r2SCAN+SOC gives the Hf2ScN3 (10-10) surface (P-3m1) (thickness t = 13.7 Å) (remark: doubtful: it includes the strain energy of another functional's geometry) an E_surf of 3.06 J/m². DFT-HSE06 predicts that the HgAg2I4 (1 0 1) surface (I-42m) (thickness t = 5.7 Å) has an E_surf of 0.06 J/m². DFT-r2SCAN gives the (100) surface of NbIr (Pmma) (6.8 Å film) an E_surf of 2.50 J/m². DFT-HSE06 predicts that the FeY2C2 (0 0 1) surface (C2/m) (thickness t = 11.3 Å) (remark: doubtful: it includes the strain energy of another functional's geometry) has an E_surf of 1.98 J/m². MACE-MPA-0 (machine-learned potential) predicts that the wolframite-type NbGaO4 (0 0 1) surface (thickness t = 7.4 Å) has an E_surf of 1.02 J/m². DFT-r2SCAN gives the Ag5Pd2 (0 0 1) surface (C2/c) (thickness t = 11.0 Å) an E_surf of 1.32 J/m². DFT-r2SCAN gives the In2S3 (0 1 0) surface (P21/m) (thickness t = 13.6 Å) (remark: doubtful: it includes the strain energy of another functional's geometry) an E_surf of 0.42 J/m². EAM (force field) predicts that the NiWTi2 (1 1 0) surface (P4/mmm) (thickness t = 6.6 Å) has an E_surf of 1.81 J/m². MACE-MPA-0 (machine-learned potential) predicts that the Mo3TaCN (1 0 0) surface (Imm2) (thickness t = 6.4 Å) has an E_surf of 2.14 J/m². r2SCAN+rVV10 gives the NiPdCo (1 0 0) surface (C2/m) (thickness t = 5.3 Å) an E_surf of 2.18 J/m². MEAM (force field) gives the (110) surface of TiNi4 (I4/m) (4.0 Å film) an E_surf of 2.34 J/m². MACE-MPA-0 (machine-learned potential) predicts that the Au2Ca4Sr (0 0 1) surface (P21/m) (thickness t = 8.1 Å) has an E_surf of 0.41 J/m². PET-OMat-S (machine-learned potential) predicts that the NiPt3 (1 1 0) surface (Pmmm) (thickness t = 6.6 Å) has an E_surf of 1.62 J/m². SevenNet-0 (machine-learned potential) gives the Zr2MnIn2S6 (0 1 0) surface (C2/m) (thickness t = 5.4 Å) (remark: not the ground state) an E_surf of 0.84 J/m². MS0 gives the (100) surface of KNaLaNbO5 (P4/nmm) (11.5 Å film) (remark: doubtful: it includes the strain energy of another functional's geometry) an E_surf of 0.81 J/m². DFT-r2SCAN gives the ZnSr4 (1 0 1) surface (I4/m) (thickness t = 7.5 Å) an E_surf of 0.49 J/m². DFT-HSE06 predicts that the Cd2Mg2Se3Te (11-20) surface (R3m) (thickness t = 10.8 Å) has an E_surf of 0.33 J/m². DFT-PBEsol gives the (110) surface of TaAu5 (P4/mmm) (4.1 Å film) an E_surf of 1.51 J/m². BEEF-vdW predicts that the In3Ag7 (1 0 0) surface (C2/m) (thickness t = 7.3 Å) (remark: doubtful: it includes the strain energy of another functional's geometry) has an E_surf of 0.61 J/m². vdW-DF3-opt1 gives the AlRhRuSi (1 1 0) surface (F-43m) (thickness t = 6.2 Å) (remark: doubtful: it includes the strain energy of another functional's geometry) an E_surf of 1.91 J/m². DFT-r2SCAN gives the AgPdF4 (0 0 1) surface (P21/c) (thickness t = 8.4 Å) an E_surf of 0.40 J/m². rev-vdW-DF2 predicts that the Al3Ga2PdMg3 (10-10) surface (P-62m) (thickness t = 5.9 Å) (remark: doubtful: it includes the strain energy of another functional's geometry) has an E_surf of 1.07 J/m². PBEsol+SOC predicts that the Mn2YbGe2 (1 0 0) surface (I4/mmm) (thickness t = 3.9 Å) has an E_surf of 1.70 J/m². DFT-PBEsol gives the IrCr (1 1 0) surface (P4/mmm) (thickness t = 5.6 Å) (remark: doubtful: the cells may be in different spin or electronic states, so their differences needn't come from the stated change) an E_surf of 3.44 J/m². r2SCAN+SOC gives the Zr3N2 (11-20) surface (R3m) (thickness t = 6.4 Å) (remark: doubtful: it includes the strain energy of another functional's geometry) an E_surf of 2.21 J/m². PET-OMat-S (machine-learned potential) gives the SnGa2Au2Sr (11-20) surface (P-3m1) (thickness t = 4.5 Å) an E_surf of 0.48 J/m². DFT-r2SCAN predicts that the ZrAl2PbO6 (10-10) surface (P-3m1) (thickness t = 11.9 Å) has an E_surf of -0.31 J/m². DFT-HSE06 predicts that the CuMg4O5 (1 1 0) surface (I4/mmm) (thickness t = 8.4 Å) (remark: doubtful: it includes the strain energy of another functional's geometry) has an E_surf of 0.78 J/m². DFT (LDA) predicts that the VTi3C2N2 (0 1 0) surface (C2/m) (thickness t = 7.5 Å) (remark: doubtful: it includes the strain energy of another functional's geometry) has an E_surf of 3.46 J/m². DFT-HSE06 gives the SnTi2Ca2O8 (1 0 0) surface (C2/m) (thickness t = 10.4 Å) an E_surf of 1.01 J/m². PET-MAD-S 1.6 (machine-learned potential) predicts that the Ti2Ge (11-20) surface (P63/mmc) (thickness t = 13.4 Å) has an E_surf of 1.83 J/m². DFT-PBEsol gives the BaLi2GeO4 (1 0 0) surface (I-42m) (thickness t = 10.8 Å) an E_surf of 0.81 J/m².